First-principles data

DFT-LDA gives a (010) slab of Mg₅CaSe₆ [C2/m] (slab thickness = 17.6 Å) an electron affinity χ of 4.2 eV.

HSE06 hybrid DFT predicts that PtRuTa₂ [C2/m] has a calculated band gap of 0.0 eV.

DFT-LDA predicts that the neutral Al vacancy (next to 8 Al, 2 Cu and 2 Ta) in Al₈CuMoTa [Cm] (calculated in a cell of 33 atoms) has a density of electronic states g(E) within roughly 0.4 eV on either side of the Fermi level of 0.335 states/eV per atom.

v2-sregTM predicts that a (112̄0) slab of Sc₂TeSe [P6̄m2] (slab thickness = 5.8 Å) has a density of electronic states g(E) within roughly 0.2 eV on either side of the Fermi level of 0.810 states/eV per atom.